Calculated properties

Within DFT (PBEsol), orthorhombic RuZrGe [Pnma, No. 62] (remark: doubtful: the average over energy may be far from the value at the Fermi level itself, and can even change the other way) is found to have a density of states within about 0.4 eV of the Fermi level of 0.531 states/eV per atom.

Within HISS, v_Ru× (next to 6 Ru, 1 Sb and 7 Ti) in orthorhombic Ru6Ti5Sb [Immm, No. 71] (24-atom supercell) (remark: doubtful: the average over energy may be far from the value at the Fermi level itself, and can even change the other way) is found to have a density of states within about 0.4 eV of the Fermi level of 0.045 states/eV per atom.

Within BLYP, Hg substituting for Zn (site 3 of 3) in SrCa2Zn9 [C2/m] (1 in 27) is found to have a density of states within about 0.4 eV of the Fermi level of 0.428 states/eV per atom.

Within DFT (r2SCAN), Pd_Cu (site 1 of 4) in rhombohedral Al2Cu4Ni [R3m, No. 160] (dopant: Pd, 6.25%) is found to have a density of states within about 0.4 eV of the Fermi level of 0.407 states/eV per atom.

orthorhombic NiFe7B4 [Amm2, No. 38] was studied in DFT (PBEsol), where its density of states within about 0.4 eV of the Fermi level equals 0.824 states/eV per atom, its spin polarisation near the Fermi level equals -8.15 % and its largest spin moment on one atom equals 1.889 μB.

Within EV93, W substituting for Zr in YZrCo2 [P4/mmm] (1 in 8) is found to have a density of states within about 0.4 eV of the Fermi level of 0.605 states/eV per atom, a spin polarisation near the Fermi level of 27.89 %, a net spin moment of the cell of 12.17 μB and a largest spin moment on one atom of 1.157 μB.

Within DFT (PBEsol), v_P× in tetragonal UPTe [I4/mmm, No. 139] (30-atom supercell) is found to have a density of states within about 0.4 eV of the Fermi level of 2.048 states/eV per atom, a spin polarisation near the Fermi level of 67.41 %, a net spin moment of the cell of 16.5 μB and a largest spin moment on one atom of 1.577 μB.

Within r2SCAN+SOC, the (001) surface plane of orthorhombic IrTa [Pmma, No. 51] (thickness t = 9.6 Å) is found to have a density of states within about 0.4 eV of the Fermi level of 0.798 states/eV per atom.